Computed values

tetragonal BaTiO3 (space group P4mm, tetragonal), In-for-Ti substitution
functional: DFT (r2SCAN)
remark: the perfect host is probably unstable at 0 K
Bader charge of the In atom (defect charge -1): 1.97 e